First-principles data

compound & case & functional & remark & electron Schottky barrier height with polarization pointing toward the interface [eV] \\
\hline
a shorted capacitor of polar (Pca21) Hf0.5Zr0.5O2 (001) between Ti-ended TiN(111) electrodes & 8 cation planes thick, ordered alloy, rock-salt TiN strained to fit the film, abrupt single-domain model, polarization counted from cubic fluorite, with 1 O removed for each outermost cation at its top interface, polarized away from the top interface & HSE06 band edges on the r2SCAN+rVV10 line-up & this method missed its lab check; the film became distorted at an interface & 0.85 \\